DFT results

CrI6MnTl in No. 149 by r2SCAN+U+rVV10 => hole mass (in the ab plane) 1.1 m_e, hole mass (along c) 0.76 m_e
Cs2O12SrV4 in No. 123 by r2SCAN shifted to the HSE06 gap => refractive index at 589 nm (across c) 1.86, refractive index at 589 nm (along c) 1.98
Cd4STe3 in No. 31 by r2SCAN+rVV10 => electron density of states mass 0.11 m_e, effective density of conduction states at 300 K 9.1e+17 per cm³, distance to the next conduction band 0.82 eV, hole mass 0.81 m_e, hole density of states mass 1.0 m_e, effective density of valence states at 300 K 2.6e+19 per cm³
Au9PdPt2 in No. 123 by r2SCAN => mean Bader charge (Pd) 0.08 e, mean Bader charge (Pt) -0.11 e, mean Bader charge (Au) 0.02 e
Cu2Pt7Sr3 in No. 166 by r2SCAN => colour CIELAB (L*) 82, colour CIELAB (a*) 0.00, colour CIELAB (b*) 6, colour CIELAB (C*) 6
RhZn7 in No. 225 by r2SCAN => reflectance (450 nm) 56 %, reflectance (550 nm) 60 %, reflectance (633 nm) 60 %, reflectance (650 nm) 61 %
AtGaGe in No. 63 by HSE06 => computed band gap 0.37 eV
As2NiO4 in No. 135 by r2SCAN+U => electron density of states mass 1.1 m_e, effective density of conduction states at 300 K 2.8e+19 per cm³, distance to the next conduction band of its spin 0.07 eV, hole mass 1.8 m_e, hole density of states mass 2.1 m_e, effective density of valence states at 300 K 7.6e+19 per cm³
AuSnV6 in No. 200 by r2SCAN => states at the Fermi level 1.06 per eV per atom
IrSn2 in Cmce, 193Ir Mössbauer spectrum by r2SCAN => isomer shift against Ir metal (Ir) -0.52 mm/s
barium dodecahydro-closo-dodecaborate in No. 159 by r2SCAN => energy above hull 0.0 meV/atom, cohesive energy 4.58 eV/atom, density 1.71 g/cm³
Pt3Au in Pm-3m, 197Au Mössbauer spectrum by r2SCAN => quadrupole splitting (Au) 0.00 mm/s
K3TaSe2S2 in Fmm2 by HSE06 => computed band gap 3.14 eV
FeGe2O4 in No. 91 by r2SCAN+U => nearest neighbours (Ge–O) 1.83 Å, nearest neighbours (Fe–O) 2.04 Å
C6H8CdClO3P in No. 15 by HSE06 => computed band gap 4.68 eV
CuLa2Pd2 in No. 71 by r2SCAN => interband ε2 (3 eV) 11, interband ε2 (5 eV) 7.7
Ba4OS3 in No. 25 by r2SCAN+rVV10 shifted to the HSE06 gap => onset of direct absorption at 1 per μm 3.27 eV, computed onset above band gap 0.18 eV, onset of direct absorption at 10 per μm 3.69 eV, direct absorption at 589 nm 0.00 per μm, efficiency of an ideal solar cell 0.5 μm thick by direct absorption 2.6 %
MoSe2Te6W3 in No. 156 by r2SCAN+rVV10 => gap slope with pressure 33.3 meV/GPa, computed gap slope with log volume -1.16 eV, computed least direct gap slope with log volume -1.16 eV, hydrostatic bulk modulus 34.9 GPa
MnIn2F8 in C2/m by r2SCAN+U => hole mass (at 25° from [101]) 5.5 m_e, hole mass (along b) 16 m_e, hole mass (at 5° from [10−1]) 20 m_e
Ti2NbZn2 in P-1 by r2SCAN => colour CIELAB (L*) 79, colour CIELAB (a*) 0.00, colour CIELAB (b*) 1, colour CIELAB (C*) 1
AgAu4Mg2Sn in No. 166 by r2SCAN => unscreened plasma energy of free electrons 7.05 eV, least unscreened plasma energy over polarisations 6.89 eV, plasmonic quality −ε1/ε2 at 633 nm 0.92, sunlight absorbed by an opaque piece 22 %, daylight through a 10 nm film 18 %, width of hyperbolic range 0.00 eV
Ba3TmRu2O9 in P63/mmc by r2SCAN => bulk over shear modulus 2.17, longitudinal sound speed 5.52 km/s, transverse sound speed 2.95 km/s, mean sound speed 3.29 km/s, Debye temperature 404 K, minimum lattice thermal conductivity 1.1 W/(m K)
As2CaLi4 in No. 166 by r2SCAN => energy above hull 6 meV/atom, cohesive energy 3.01 eV/atom, density 2.88 g/cm³
(C10H10N2I)(PF6) in No. 12 by HSE06 => computed least direct gap 4.67 eV, computed band gap with spin-orbit coupling 4.56 eV, computed least direct gap with spin-orbit coupling 4.56 eV
CsCuLa2S4 in No. 63 by r2SCAN+rVV10 => distance to the next valence band 0.00 eV
La2PS in Pmmn by r2SCAN+rVV10 => unscreened plasma energy of free electrons 4.23 eV, least unscreened plasma energy over polarisations 3.93 eV, lowest plasmon 1.54 eV, width of clear window above plasmon 0.44 eV, sunlight absorbed by an opaque piece 56 %, daylight through a 10 nm film 70 %
Nb4ZnGe in P4/mcc by r2SCAN => states at the Fermi level per eV per atom of its element (Nb 4d) 0.75, states at the Fermi level per eV per atom of its element (Zn 3d) 0.023, states at the Fermi level per eV per atom of its element (Ge 4s) 0.013, states at the Fermi level per eV per atom of its element (Ge 4p) 0.093
Cl5I2Np in No. 2 by r2SCAN+rVV10 shifted to the HSE06 gap => refractive index at 589 nm (at 42° from c) 1.19, refractive index at 589 nm (at 24° from a) 1.86, refractive index at 589 nm (perpendicular to the ac plane) 2.71
C6H16ClN in No. 159 by r2SCAN+rVV10 shifted to the HSE06 gap => onset of direct absorption at 1 per μm 7.35 eV, computed onset above band gap 0.23 eV, onset of direct absorption at 10 per μm 7.40 eV, direct absorption at 589 nm 0.00 per μm, efficiency of an ideal solar cell 0.5 μm thick by direct absorption 0.0 %
Ti5O8 in P1 by r2SCAN+U => effective density of valence states at 300 K 2.5e+20 per cm³, distance to the next valence band of its spin 0.03 eV, distance to the valence top of the other spin 0.22 eV
La2NiIr3As4 in P-4m2 by r2SCAN => nearest neighbours (Ir–As) 2.45 Å, nearest neighbours (Ni–As) 2.53 Å, nearest neighbours (La–As) 3.27 Å
Cu2FeBr6 in C2/c by r2SCAN+U+rVV10 => states at the Fermi level per eV per atom of its element (Cu 3d) 0.58, states at the Fermi level per eV per atom of its element (Fe 3d) 0.004, states at the Fermi level per eV per atom of its element (Br 4p) 0.20